Relaxed structures from a DFT study of these cases:
- MoF6 adsorbed on a full inhibitor layer of aniline (bound by aniline → C6H6N* + ½ H2; 2.6 per nm²) on bare Mo(110)
- the reaction [C6H6N]* + MoF6 → F* + [C6H6N]MoF5* at a full inhibitor layer of aniline (bound by aniline → C6H6N* + ½ H2; 2.6 per nm²) on bare Mo(110)
- the reaction MoF6 → MoF4* + F* + F* at a full inhibitor layer of aniline (bound by aniline → C6H6N* + ½ H2; 2.6 per nm²) on bare Mo(110)
- the reaction MoF6 → MoF5* + F* at a full inhibitor layer of aniline (bound by aniline → C6H6N* + ½ H2; 2.6 per nm²) on bare Mo(110)
- the reaction MoF6 → MoF4* + F* + F* at a full inhibitor layer of aniline (bound by aniline → C6H6N* + ½ H2; 2.6 per nm²), less one molecule per cell, on bare Mo(110)

They can include metastable forms and reference structures, such as a clean host or a free molecule. Learned potentials proposed many of the starting structures, and made any amorphous part.

A slab (C24F6H24Mo89N4), relaxed in r2SCAN+rVV10 with the first 44 atoms held:
147
Lattice="12.9631 0 0 -6.1003 11.8623 0 0 0 27.5" pbc="T T F"
Mo 6.482 0 6
Mo 9.15 0.539 6
Mo 11.819 1.078 6
Mo 1.525 1.618 6
Mo 4.194 2.157 6
Mo 6.863 2.696 6
Mo 9.532 3.235 6
Mo -0.762 3.774 6
Mo 1.906 4.314 6
Mo 4.575 4.853 6
Mo 7.244 5.392 6
Mo -3.05 5.931 6
Mo -0.381 6.47 6
Mo 2.288 7.01 6
Mo 4.957 7.549 6
Mo 7.625 8.088 6
Mo -2.669 8.627 6
Mo 0 9.166 6
Mo 2.669 9.706 6
Mo 5.338 10.245 6
Mo -4.957 10.784 6
Mo -2.288 11.323 6
Mo 0 0 8.223
Mo 2.669 0.539 8.223
Mo 5.338 1.078 8.223
Mo 8.007 1.618 8.223
Mo 10.676 2.157 8.223
Mo 0.381 2.696 8.223
Mo 3.05 3.235 8.223
Mo 5.719 3.774 8.223
Mo 8.388 4.314 8.223
Mo -1.906 4.853 8.223
Mo 0.763 5.392 8.223
Mo 3.431 5.931 8.223
Mo 6.1 6.47 8.223
Mo 8.769 7.01 8.223
Mo -1.525 7.549 8.223
Mo 1.144 8.088 8.223
Mo 3.813 8.627 8.223
Mo 6.482 9.166 8.223
Mo -3.813 9.706 8.223
Mo -1.144 10.245 8.223
Mo 1.525 10.784 8.223
Mo 4.194 11.323 8.223
Mo 11.818 1.064 10.438
Mo 1.516 1.597 10.375
Mo 6.868 2.681 10.443
Mo 9.533 3.234 10.444
Mo 4.586 4.855 10.431
Mo 2.289 6.995 10.438
Mo 4.947 7.53 10.377
Mo -2.663 8.615 10.434
Mo 0.007 9.164 10.438
Mo -4.947 10.785 10.428
Mo 6.475 0.043 10.463
Mo 9.174 0.54 10.516
Mo 4.186 2.155 10.473
Mo -0.793 3.802 10.459
Mo 1.915 4.311 10.473
Mo 7.232 5.403 10.459
Mo -3.06 5.975 10.465
Mo -0.357 6.47 10.514
Mo 7.616 8.087 10.475
Mo 2.641 9.732 10.457
Mo 5.347 10.24 10.472
Mo -2.298 11.338 10.455
Mo 0.496 2.65 12.534
Mo 3.93 8.586 12.537
Mo -1.068 10.223 12.534
Mo 2.707 0.545 12.607
Mo 3.024 3.25 12.578
Mo 5.629 3.746 12.627
Mo 8.446 4.308 12.558
Mo -1.848 4.828 12.614
Mo 3.443 5.92 12.643
Mo 6.135 6.477 12.616
Mo 6.464 9.18 12.581
Mo -3.888 9.693 12.623
Mo 1.578 10.76 12.606
Mo -6.095 11.854 12.636
Mo 7.982 1.696 12.743
Mo 10.758 2.137 12.712
Mo -1.544 7.63 12.732
Mo 1.232 8.062 12.711
Mo 5.328 1.024 12.794
Mo 0.71 5.442 12.765
Mo 8.776 6.961 12.751
Mo 4.141 11.375 12.761
N 7.386 5.813 14.283
N -2.175 11.813 14.331
N -0.677 4.61 14.387
N 2.741 10.535 14.391
C 7.083 4.403 14.462
C -2.451 10.392 14.469
C -0.627 3.188 14.559
C 2.809 9.11 14.562
C 0.787 1.149 14.72
C 0.693 2.603 14.698
C 8.167 3.455 14.692
C 4.235 7.078 14.73
C 4.132 8.532 14.705
C -1.362 9.445 14.691
C 11.289 0.946 14.807
C 6.545 1.593 14.846
C 5.466 2.573 14.815
C 5.747 3.983 14.793
C 1.77 6.863 14.804
C -2.972 7.569 14.816
C -4.056 8.537 14.809
C -3.784 9.944 14.795
C 12.6 0.316 14.863
C 7.903 2.066 14.947
C 11.163 2.388 14.857
C 3.086 6.243 14.869
C -1.62 8.048 14.935
C 1.637 8.305 14.854
H 1.736 0.758 15.071
H 9.08 3.884 15.083
H 5.186 6.692 15.086
H -0.44 9.874 15.069
H 3.957 0.408 15.246
H 1.46 3.194 15.195
H -1.006 5.099 15.221
H 7.587 6.23 15.198
H 4.9 9.125 15.198
H 2.533 11.047 15.248
H 10.491 0.385 15.284
H 6.342 0.635 15.314
H 4.513 2.304 15.261
H 5.07 4.669 15.275
H 0.97 6.295 15.271
H -3.158 6.606 15.273
H 7.963 8.245 15.258
H -4.482 10.624 15.258
H 3.173 5.308 15.413
H 0.837 8.742 15.435
H 6.586 11.246 15.409
H 10.38 2.835 15.451
H 8.6 1.519 15.572
H -0.936 7.485 15.56
F 10.357 4.992 16.51
F 8.023 6.241 17.002
F 8.449 3.773 17.789
Mo 9.339 5.382 18.104
F -2.721 7.007 18.157
F -2.325 4.54 19.125
F 8.328 5.763 19.607

A slab (C24F6H24Mo89N4), relaxed in r2SCAN+rVV10 with the first 44 atoms held:
147
Lattice="12.9631 0 0 -6.1003 11.8623 0 0 0 27.5" pbc="T T F"
Mo 6.482 0 6
Mo 9.15 0.539 6
Mo 11.819 1.078 6
Mo 1.525 1.618 6
Mo 4.194 2.157 6
Mo 6.863 2.696 6
Mo 9.532 3.235 6
Mo -0.762 3.774 6
Mo 1.906 4.314 6
Mo 4.575 4.853 6
Mo 7.244 5.392 6
Mo -3.05 5.931 6
Mo -0.381 6.47 6
Mo 2.288 7.01 6
Mo 4.957 7.549 6
Mo 7.625 8.088 6
Mo -2.669 8.627 6
Mo 0 9.166 6
Mo 2.669 9.706 6
Mo 5.338 10.245 6
Mo -4.957 10.784 6
Mo -2.288 11.323 6
Mo 0 0 8.223
Mo 2.669 0.539 8.223
Mo 5.338 1.078 8.223
Mo 8.007 1.618 8.223
Mo 10.676 2.157 8.223
Mo 0.381 2.696 8.223
Mo 3.05 3.235 8.223
Mo 5.719 3.774 8.223
Mo 8.388 4.314 8.223
Mo -1.906 4.853 8.223
Mo 0.763 5.392 8.223
Mo 3.431 5.931 8.223
Mo 6.1 6.47 8.223
Mo 8.769 7.01 8.223
Mo -1.525 7.549 8.223
Mo 1.144 8.088 8.223
Mo 3.813 8.627 8.223
Mo 6.482 9.166 8.223
Mo -3.813 9.706 8.223
Mo -1.144 10.245 8.223
Mo 1.525 10.784 8.223
Mo 4.194 11.323 8.223
Mo 11.818 1.064 10.437
Mo 1.516 1.597 10.374
Mo 6.869 2.682 10.444
Mo 9.532 3.234 10.443
Mo 4.586 4.855 10.432
Mo 2.289 6.995 10.438
Mo 4.947 7.529 10.377
Mo -2.662 8.615 10.433
Mo 0.007 9.164 10.437
Mo -4.946 10.786 10.427
Mo 6.476 0.043 10.463
Mo 9.173 0.54 10.516
Mo 4.186 2.155 10.473
Mo -0.793 3.802 10.458
Mo 1.915 4.311 10.472
Mo 7.232 5.403 10.459
Mo -3.059 5.975 10.466
Mo -0.357 6.469 10.514
Mo 7.616 8.087 10.475
Mo 2.642 9.732 10.456
Mo 5.346 10.241 10.471
Mo -2.298 11.338 10.455
Mo 0.496 2.65 12.533
Mo 3.932 8.586 12.536
Mo -1.068 10.223 12.533
Mo 2.707 0.545 12.606
Mo 3.024 3.25 12.578
Mo 5.628 3.745 12.627
Mo 8.445 4.309 12.559
Mo -1.848 4.827 12.613
Mo 3.442 5.92 12.644
Mo 6.137 6.476 12.617
Mo 6.465 9.179 12.581
Mo -3.886 9.692 12.623
Mo 1.58 10.759 12.606
Mo -6.095 11.853 12.635
Mo 7.982 1.697 12.745
Mo 10.757 2.136 12.711
Mo -1.542 7.631 12.733
Mo 1.23 8.062 12.711
Mo 5.328 1.022 12.794
Mo 0.711 5.442 12.765
Mo 8.777 6.962 12.752
Mo 4.142 11.374 12.76
N 7.387 5.81 14.284
N -2.175 11.813 14.33
N -0.677 4.611 14.387
N 2.742 10.536 14.39
C 7.084 4.401 14.463
C -2.451 10.392 14.468
C -0.626 3.189 14.559
C 2.81 9.11 14.561
C 0.788 1.15 14.717
C 0.694 2.603 14.697
C 8.166 3.451 14.69
C 4.235 7.078 14.73
C 4.134 8.532 14.704
C -1.361 9.445 14.69
C 11.289 0.947 14.807
C 6.543 1.592 14.845
C 5.465 2.573 14.817
C 5.748 3.982 14.795
C 1.771 6.864 14.805
C -2.971 7.568 14.817
C -4.055 8.536 14.808
C -3.784 9.943 14.794
C 12.601 0.317 14.861
C 7.902 2.063 14.947
C 11.164 2.389 14.856
C 3.087 6.244 14.871
C -1.619 8.048 14.934
C 1.638 8.306 14.853
H 1.737 0.758 15.068
H 9.08 3.88 15.08
H 5.187 6.692 15.085
H -0.44 9.874 15.067
H 3.957 0.407 15.244
H 1.461 3.194 15.194
H -1.005 5.099 15.221
H 7.59 6.228 15.199
H 4.901 9.124 15.197
H 2.536 11.047 15.249
H 10.491 0.386 15.285
H 6.34 0.634 15.314
H 4.512 2.305 15.262
H 5.07 4.67 15.275
H 0.97 6.296 15.273
H -3.156 6.606 15.274
H 7.964 8.243 15.257
H -4.482 10.623 15.257
H 10.381 2.836 15.45
H 3.174 5.308 15.413
H 0.839 8.744 15.434
H 6.587 11.247 15.408
H 8.598 1.516 15.573
H -0.934 7.486 15.559
F 10.347 4.985 16.505
F 8.035 6.274 17.003
F 8.401 3.785 17.752
Mo 9.325 5.368 18.099
F -2.697 6.97 18.188
F 10.599 4.475 19.11
F 8.314 5.746 19.601

A slab (C24F6H24Mo89N4, net moment 1 μB), relaxed in r2SCAN+rVV10 with the first 44 atoms held:
147
Lattice="12.9631 0 0 -6.1003 11.8623 0 0 0 27.5" pbc="T T F"
Mo 6.482 0 6
Mo 9.15 0.539 6
Mo 11.819 1.078 6
Mo 1.525 1.618 6
Mo 4.194 2.157 6
Mo 6.863 2.696 6
Mo 9.532 3.235 6
Mo -0.762 3.774 6
Mo 1.906 4.314 6
Mo 4.575 4.853 6
Mo 7.244 5.392 6
Mo -3.05 5.931 6
Mo -0.381 6.47 6
Mo 2.288 7.01 6
Mo 4.957 7.549 6
Mo 7.625 8.088 6
Mo -2.669 8.627 6
Mo 0 9.166 6
Mo 2.669 9.706 6
Mo 5.338 10.245 6
Mo -4.957 10.784 6
Mo -2.288 11.323 6
Mo 0 0 8.223
Mo 2.669 0.539 8.223
Mo 5.338 1.078 8.223
Mo 8.007 1.618 8.223
Mo 10.676 2.157 8.223
Mo 0.381 2.696 8.223
Mo 3.05 3.235 8.223
Mo 5.719 3.774 8.223
Mo 8.388 4.314 8.223
Mo -1.906 4.853 8.223
Mo 0.763 5.392 8.223
Mo 3.431 5.931 8.223
Mo 6.1 6.47 8.223
Mo 8.769 7.01 8.223
Mo -1.525 7.549 8.223
Mo 1.144 8.088 8.223
Mo 3.813 8.627 8.223
Mo 6.482 9.166 8.223
Mo -3.813 9.706 8.223
Mo -1.144 10.245 8.223
Mo 1.525 10.784 8.223
Mo 4.194 11.323 8.223
Mo 11.817 1.064 10.438
Mo 1.515 1.597 10.374
Mo 6.869 2.682 10.445
Mo 9.532 3.234 10.444
Mo 4.586 4.855 10.431
Mo 2.289 6.994 10.439
Mo 4.947 7.53 10.376
Mo -2.661 8.617 10.432
Mo 0.009 9.164 10.436
Mo -4.947 10.786 10.427
Mo 6.476 0.042 10.463
Mo 9.173 0.54 10.516
Mo 4.185 2.155 10.472
Mo -0.794 3.803 10.459
Mo 1.915 4.311 10.473
Mo 7.232 5.402 10.46
Mo -3.061 5.975 10.467
Mo -0.357 6.469 10.514
Mo 7.616 8.087 10.475
Mo 2.643 9.732 10.457
Mo 5.347 10.24 10.472
Mo -2.298 11.338 10.455
Mo 0.496 2.65 12.534
Mo 3.933 8.585 12.536
Mo -1.066 10.222 12.533
Mo 2.706 0.546 12.606
Mo 3.021 3.25 12.578
Mo 5.622 3.74 12.625
Mo 8.439 4.316 12.569
Mo -1.846 4.827 12.618
Mo 3.445 5.92 12.646
Mo 6.135 6.475 12.619
Mo 6.466 9.178 12.582
Mo -3.884 9.695 12.621
Mo 1.58 10.758 12.607
Mo -6.097 11.855 12.635
Mo 7.981 1.695 12.742
Mo 10.756 2.138 12.711
Mo 8.782 6.965 12.741
Mo -1.541 7.632 12.728
Mo 1.233 8.061 12.71
Mo 5.325 1.021 12.795
Mo 0.709 5.442 12.768
Mo 4.142 11.375 12.761
N 7.398 5.786 14.264
N -2.176 11.816 14.329
N -0.681 4.613 14.394
N 2.745 10.533 14.39
C 7.084 4.383 14.458
C -2.45 10.395 14.466
C -0.63 3.191 14.562
C 2.816 9.108 14.562
C 0.786 1.153 14.715
C 0.691 2.606 14.696
C 8.166 3.435 14.693
C 4.244 7.077 14.732
C 4.14 8.531 14.704
C -1.359 9.451 14.693
C 11.288 0.948 14.811
C 6.537 1.582 14.846
C 5.462 2.565 14.817
C 5.747 3.973 14.791
C 1.778 6.861 14.804
C -2.968 7.574 14.806
C -4.054 8.541 14.805
C -3.782 9.947 14.793
C 12.6 0.319 14.861
C 7.898 2.049 14.948
C 11.162 2.39 14.86
C 3.095 6.242 14.871
C -1.618 8.054 14.932
C 1.644 8.303 14.853
H 1.735 0.762 15.066
H 9.075 3.868 15.089
H 5.195 6.693 15.093
H -0.439 9.881 15.076
H 3.954 0.411 15.244
H 1.456 3.196 15.196
H -1.045 5.092 15.221
H 7.626 6.199 15.182
H 4.907 9.123 15.197
H 2.539 11.045 15.249
H 10.491 0.387 15.289
H 6.332 0.625 15.314
H 4.509 2.3 15.265
H 5.077 4.664 15.278
H 0.977 6.292 15.269
H -3.149 6.608 15.259
H 7.97 8.242 15.258
H -4.48 10.626 15.256
H 3.182 5.307 15.413
H 0.841 8.74 15.429
H 6.588 11.248 15.408
H 10.38 2.84 15.452
H 8.594 1.498 15.569
H -0.937 7.487 15.556
F 10.281 5.005 16.425
F 7.902 6.371 16.897
F 8.294 3.898 17.68
Mo 9.223 5.463 18.026
F -2.811 7.056 18.017
F 10.472 4.554 19.078
F 8.221 5.918 19.53

A slab (C24F6H24Mo89N4), relaxed in r2SCAN+rVV10 with the first 44 atoms held:
147
Lattice="12.9631 0 0 -6.1003 11.8623 0 0 0 27.5" pbc="T T F"
Mo 6.482 0 6
Mo 9.15 0.539 6
Mo 11.819 1.078 6
Mo 1.525 1.618 6
Mo 4.194 2.157 6
Mo 6.863 2.696 6
Mo 9.532 3.235 6
Mo -0.762 3.774 6
Mo 1.906 4.314 6
Mo 4.575 4.853 6
Mo 7.244 5.392 6
Mo -3.05 5.931 6
Mo -0.381 6.47 6
Mo 2.288 7.01 6
Mo 4.957 7.549 6
Mo 7.625 8.088 6
Mo -2.669 8.627 6
Mo 0 9.166 6
Mo 2.669 9.706 6
Mo 5.338 10.245 6
Mo -4.957 10.784 6
Mo -2.288 11.323 6
Mo 0 0 8.223
Mo 2.669 0.539 8.223
Mo 5.338 1.078 8.223
Mo 8.007 1.618 8.223
Mo 10.676 2.157 8.223
Mo 0.381 2.696 8.223
Mo 3.05 3.235 8.223
Mo 5.719 3.774 8.223
Mo 8.388 4.314 8.223
Mo -1.906 4.853 8.223
Mo 0.763 5.392 8.223
Mo 3.431 5.931 8.223
Mo 6.1 6.47 8.223
Mo 8.769 7.01 8.223
Mo -1.525 7.549 8.223
Mo 1.144 8.088 8.223
Mo 3.813 8.627 8.223
Mo 6.482 9.166 8.223
Mo -3.813 9.706 8.223
Mo -1.144 10.245 8.223
Mo 1.525 10.784 8.223
Mo 4.194 11.323 8.223
Mo 6.463 0.043 10.442
Mo 11.809 1.072 10.442
Mo 1.496 1.601 10.411
Mo 6.853 2.686 10.42
Mo 4.585 4.864 10.429
Mo 2.291 7 10.43
Mo 4.95 7.529 10.37
Mo -2.653 8.591 10.436
Mo 0.002 9.158 10.434
Mo 2.636 9.737 10.436
Mo -4.908 10.769 10.405
Mo -2.289 11.339 10.445
Mo 9.159 0.545 10.507
Mo 4.157 2.138 10.495
Mo 9.538 3.231 10.469
Mo -0.775 3.804 10.501
Mo 1.919 4.323 10.462
Mo 7.236 5.409 10.452
Mo -3.039 5.952 10.508
Mo -0.368 6.458 10.55
Mo 7.626 8.07 10.459
Mo 5.333 10.227 10.458
Mo 8.379 4.323 12.526
Mo 3.915 8.604 12.52
Mo -1.077 10.239 12.523
Mo 6.898 11.757 12.504
Mo 0.435 2.699 12.558
Mo 2.996 3.259 12.551
Mo 5.618 3.763 12.617
Mo 6.142 6.52 12.617
Mo 6.45 9.127 12.612
Mo -3.841 9.701 12.557
Mo 1.54 10.769 12.576
Mo 5.312 1.044 12.749
Mo 7.933 1.711 12.695
Mo 10.741 2.099 12.703
Mo 3.446 5.953 12.663
Mo -1.556 7.633 12.728
Mo 1.233 8.093 12.708
Mo 2.605 0.665 12.844
Mo -1.836 4.752 12.79
Mo 0.761 5.471 12.762
Mo 8.772 6.957 12.756
Mo 4.053 11.366 12.769
F 10.787 3.335 14.349
N 7.37 5.828 14.31
F 6.392 10.561 14.333
N -2.057 11.789 14.26
C -2.421 10.396 14.418
N 2.702 10.578 14.354
C 7.066 4.41 14.462
N -0.601 5.318 14.478
H -0.732 6.331 14.539
C 2.811 9.164 14.541
F 10.683 0.716 14.564
Mo -0.184 0.924 14.608
F 0.313 2.824 14.679
C 8.138 3.444 14.673
C 4.295 7.178 14.731
C 4.148 8.623 14.687
C -1.365 9.444 14.689
C -3.781 10.015 14.731
C 6.517 1.591 14.82
C 5.439 2.577 14.799
C 5.726 3.987 14.788
C 1.854 6.921 14.838
C -3.033 7.627 14.802
C -4.093 8.622 14.761
F 1.851 0.963 14.893
C 7.872 2.059 14.916
C 3.171 6.324 14.886
C 1.666 8.346 14.855
H 9.094 3.811 15.016
C -1.667 8.075 14.968
H 5.261 6.813 15.066
H 4.906 9.251 15.142
H -0.437 9.861 15.061
H 3.994 0.404 15.161
H 4.482 2.31 15.236
H 7.491 6.28 15.219
H 7.899 8.372 15.18
H -4.456 10.722 15.183
H 2.671 11.126 15.212
H 6.314 0.625 15.269
H 5.046 4.675 15.266
H -3.263 6.687 15.285
H 3.277 5.384 15.414
H 1.096 6.361 15.352
H 0.861 8.763 15.444
H 8.616 1.487 15.455
H -1.058 7.57 15.714
C -0.606 4.883 15.85
H 1.486 4.424 15.953
H 10.244 5.138 16.094
F 12.675 0.286 16.435
C 0.568 4.516 16.517
C -1.789 4.906 16.592
C 0.556 4.194 17.866
C -1.803 4.588 17.944
H 1.479 3.892 18.346
H 10.221 4.607 18.485
C -0.628 4.235 18.592
H -0.636 3.979 19.644

A slab (C24F6H24Mo89N4), relaxed in r2SCAN+rVV10 with the first 44 atoms held:
147
Lattice="12.9631 0 0 -6.1003 11.8623 0 0 0 27.5" pbc="T T F"
Mo 6.482 0 6
Mo 9.15 0.539 6
Mo 11.819 1.078 6
Mo 1.525 1.618 6
Mo 4.194 2.157 6
Mo 6.863 2.696 6
Mo 9.532 3.235 6
Mo -0.762 3.774 6
Mo 1.906 4.314 6
Mo 4.575 4.853 6
Mo 7.244 5.392 6
Mo -3.05 5.931 6
Mo -0.381 6.47 6
Mo 2.288 7.01 6
Mo 4.957 7.549 6
Mo 7.625 8.088 6
Mo -2.669 8.627 6
Mo 0 9.166 6
Mo 2.669 9.706 6
Mo 5.338 10.245 6
Mo -4.957 10.784 6
Mo -2.288 11.323 6
Mo 0 0 8.223
Mo 2.669 0.539 8.223
Mo 5.338 1.078 8.223
Mo 8.007 1.618 8.223
Mo 10.676 2.157 8.223
Mo 0.381 2.696 8.223
Mo 3.05 3.235 8.223
Mo 5.719 3.774 8.223
Mo 8.388 4.314 8.223
Mo -1.906 4.853 8.223
Mo 0.763 5.392 8.223
Mo 3.431 5.931 8.223
Mo 6.1 6.47 8.223
Mo 8.769 7.01 8.223
Mo -1.525 7.549 8.223
Mo 1.144 8.088 8.223
Mo 3.813 8.627 8.223
Mo 6.482 9.166 8.223
Mo -3.813 9.706 8.223
Mo -1.144 10.245 8.223
Mo 1.525 10.784 8.223
Mo 4.194 11.323 8.223
Mo 11.798 1.082 10.448
Mo 1.497 1.604 10.406
Mo 6.843 2.68 10.432
Mo 4.585 4.867 10.423
Mo 7.236 5.413 10.448
Mo 4.969 7.554 10.396
Mo -2.648 8.588 10.449
Mo 0.016 9.159 10.412
Mo 2.644 9.749 10.447
Mo 5.34 10.262 10.444
Mo -4.945 10.745 10.396
Mo 6.447 0.026 10.474
Mo 9.142 0.539 10.495
Mo 4.178 2.152 10.477
Mo 9.538 3.229 10.458
Mo -0.754 3.789 10.505
Mo 1.934 4.323 10.457
Mo -3.04 5.927 10.466
Mo -0.343 6.446 10.49
Mo 2.302 7.008 10.451
Mo 7.642 8.079 10.477
Mo -2.304 11.336 10.463
Mo 2.975 3.268 12.544
Mo 8.403 4.323 12.493
Mo 3.944 8.653 12.529
Mo 2.676 0.525 12.614
Mo 10.675 2.126 12.635
Mo 0.483 2.698 12.607
Mo 5.628 3.808 12.628
Mo 6.148 6.474 12.589
Mo -1.56 7.572 12.575
Mo -3.829 9.686 12.61
Mo -1.065 10.2 12.611
Mo 1.513 10.803 12.608
Mo 6.884 11.793 12.581
Mo 7.899 1.713 12.701
Mo -1.825 4.784 12.749
Mo 0.753 5.454 12.74
Mo 3.433 5.977 12.662
Mo 1.23 8.132 12.693
Mo 6.522 9.17 12.727
Mo 5.243 1.118 12.835
Mo 8.798 6.953 12.772
Mo 4.084 11.397 12.795
F 10.831 3.367 14.287
N 7.393 5.943 14.323
N 3.734 0.26 14.42
N 2.688 10.678 14.363
C 7.091 4.529 14.482
N -0.605 5.385 14.455
C 2.772 9.267 14.537
F 10.519 0.897 14.551
H -0.733 6.383 14.576
F 6.62 8.875 14.643
C -2.476 10.702 14.561
F 0.245 2.58 14.671
C 8.145 3.543 14.675
C 4.238 7.287 14.714
C -2.588 7.825 14.749
C -1.322 8.517 14.746
C 4.083 8.723 14.694
Mo 12.557 0.702 14.803
C 5.432 2.709 14.818
C 5.745 4.115 14.794
C -3.78 8.612 14.81
C -3.729 10.033 14.81
C -1.252 9.971 14.783
C 6.495 1.709 14.861
C 7.854 2.163 14.929
C 3.106 6.43 14.879
C 1.8 7.056 14.913
C 1.643 8.47 14.876
H 9.118 3.894 14.986
H 5.207 6.935 15.05
H 4.835 9.362 15.131
H 3.313 0.761 15.203
H 7.304 6.459 15.202
H 8.292 8.182 15.233
H -4.57 10.585 15.191
H 2.658 11.221 15.224
H 6.273 0.759 15.335
H 4.479 2.455 15.267
H 5.067 4.818 15.254
H -2.606 6.874 15.262
H -0.557 7.999 15.304
H 3.224 5.501 15.426
H 1.043 6.504 15.443
H 0.839 8.968 15.388
H -0.474 10.467 15.353
H 8.593 1.583 15.466
H 1.504 4.36 15.748
F 1.208 0.62 15.832
C -0.571 4.865 15.799
F 5.806 11.126 15.85
H 10.297 5.179 16.162
C 0.621 4.42 16.372
C -1.72 4.872 16.592
C 0.663 3.989 17.689
C -1.678 4.449 17.914
H 1.597 3.626 18.101
C -0.485 4.008 18.471
H 10.376 4.457 18.504
H -0.453 3.67 19.5

A slab (C24F6H24Mo89N4, net moment 1 μB), relaxed in r2SCAN+rVV10 with the first 44 atoms held:
147
Lattice="12.9631 0 0 -6.1003 11.8623 0 0 0 27.5" pbc="T T F"
Mo 6.482 0 6
Mo 9.15 0.539 6
Mo 11.819 1.078 6
Mo 1.525 1.618 6
Mo 4.194 2.157 6
Mo 6.863 2.696 6
Mo 9.532 3.235 6
Mo -0.762 3.774 6
Mo 1.906 4.314 6
Mo 4.575 4.853 6
Mo 7.244 5.392 6
Mo -3.05 5.931 6
Mo -0.381 6.47 6
Mo 2.288 7.01 6
Mo 4.957 7.549 6
Mo 7.625 8.088 6
Mo -2.669 8.627 6
Mo 0 9.166 6
Mo 2.669 9.706 6
Mo 5.338 10.245 6
Mo -4.957 10.784 6
Mo -2.288 11.323 6
Mo 0 0 8.223
Mo 2.669 0.539 8.223
Mo 5.338 1.078 8.223
Mo 8.007 1.618 8.223
Mo 10.676 2.157 8.223
Mo 0.381 2.696 8.223
Mo 3.05 3.235 8.223
Mo 5.719 3.774 8.223
Mo 8.388 4.314 8.223
Mo -1.906 4.853 8.223
Mo 0.763 5.392 8.223
Mo 3.431 5.931 8.223
Mo 6.1 6.47 8.223
Mo 8.769 7.01 8.223
Mo -1.525 7.549 8.223
Mo 1.144 8.088 8.223
Mo 3.813 8.627 8.223
Mo 6.482 9.166 8.223
Mo -3.813 9.706 8.223
Mo -1.144 10.245 8.223
Mo 1.525 10.784 8.223
Mo 4.194 11.323 8.223
Mo 1.501 1.608 10.403
Mo 6.843 2.68 10.433
Mo 4.585 4.868 10.423
Mo 7.237 5.414 10.448
Mo 2.302 7.008 10.45
Mo 4.969 7.554 10.397
Mo 0.017 9.157 10.41
Mo 2.643 9.749 10.449
Mo 5.336 10.257 10.441
Mo -4.945 10.745 10.391
Mo 6.445 0.025 10.477
Mo 9.142 0.538 10.495
Mo 11.798 1.081 10.456
Mo 4.178 2.152 10.478
Mo 9.539 3.227 10.456
Mo -0.756 3.787 10.505
Mo 1.933 4.323 10.458
Mo -3.042 5.925 10.463
Mo -0.342 6.445 10.489
Mo 7.642 8.078 10.474
Mo -2.647 8.587 10.45
Mo -2.302 11.336 10.464
Mo 2.977 3.269 12.543
Mo 8.401 4.324 12.497
Mo 3.943 8.652 12.532
Mo 2.666 0.524 12.613
Mo 10.67 2.12 12.643
Mo 0.486 2.693 12.614
Mo 5.631 3.811 12.63
Mo 6.15 6.479 12.591
Mo -1.567 7.572 12.569
Mo -3.836 9.692 12.607
Mo -1.064 10.192 12.624
Mo 1.51 10.802 12.61
Mo 6.891 11.794 12.551
Mo 7.9 1.717 12.701
Mo -1.829 4.785 12.747
Mo 0.752 5.457 12.738
Mo 3.431 5.978 12.663
Mo 1.234 8.134 12.692
Mo 6.52 9.175 12.726
Mo 5.235 1.124 12.839
Mo 8.8 6.957 12.772
Mo 4.086 11.397 12.797
F 10.845 3.364 14.285
N 7.399 5.939 14.324
N 3.709 0.287 14.427
N 2.686 10.679 14.363
F 10.504 0.901 14.533
C 7.093 4.525 14.479
N -0.615 5.397 14.45
C 2.77 9.268 14.537
H -0.731 6.397 14.567
F 6.615 8.907 14.644
C -2.497 10.731 14.562
F 0.289 2.599 14.667
C 8.147 3.534 14.672
C 4.237 7.29 14.718
C -2.598 7.849 14.731
C -1.331 8.553 14.711
C 4.082 8.726 14.699
Mo 12.56 0.711 14.819
C 5.43 2.709 14.817
C 5.748 4.115 14.795
C -3.791 8.634 14.812
C -1.267 10.007 14.784
C -3.746 10.054 14.811
C 6.49 1.706 14.862
C 7.849 2.156 14.93
C 3.105 6.432 14.879
C 1.798 7.058 14.915
C 1.64 8.472 14.878
H 9.12 3.88 14.987
H 5.206 6.939 15.053
H 4.83 9.368 15.137
H 3.258 0.784 15.198
H 7.332 6.447 15.209
H 8.286 8.199 15.239
H -4.59 10.606 15.191
H 2.669 11.222 15.224
H 6.265 0.758 15.337
H 4.478 2.458 15.269
H 5.074 4.819 15.258
H -2.602 6.909 15.266
H -0.56 8.034 15.26
H 3.222 5.501 15.423
H 1.04 6.504 15.443
H 0.838 8.971 15.392
H -0.501 10.493 15.378
H 8.587 1.575 15.468
H 1.474 4.379 15.792
C -0.603 4.882 15.797
F 1.201 0.649 15.884
F 5.767 11.166 15.899
H 10.258 5.197 16.116
C 0.577 4.439 16.395
C -1.769 4.891 16.567
C 0.591 4.011 17.714
C -1.755 4.468 17.889
H 1.516 3.648 18.146
C -0.573 4.027 18.471
H 10.287 4.476 18.46
H -0.562 3.689 19.5
